DFT results

According to r2SCAN+rVV10, Ba₂Sr₂Bi₂Se (I4/mmm, #139) has a linear pressure coefficient of E_g of -42.0 meV/GPa, a computed bandgap volume deformation potential α_V of 1.32 eV and a hydrostatic bulk modulus of 31.3 GPa.